* orthorhombic AgSbTe2 (Amm2, #38), on the lattice of AuSbTe2: mBEEF density of states N(E) averaged over approximately E_F ± 0.2 eV 0.423 states/eV per atom, mean magnitude of the group velocity on the Fermi surface 6.796 10⁵ m/s
* MoP (I41md): revTPSS density of states N(E) averaged over approximately E_F ± 0.2 eV 0.600 states/eV per atom, mean magnitude of the group velocity on the Fermi surface 4.018 10⁵ m/s
* CaAu4Sb2 (R-3m): r²SCAN density of states N(E) averaged over approximately E_F ± 0.2 eV 0.203 states/eV per atom
* SrPtAu4 (P-6m2): HSE density of states N(E) averaged over approximately E_F ± 0.2 eV 0.185 states/eV per atom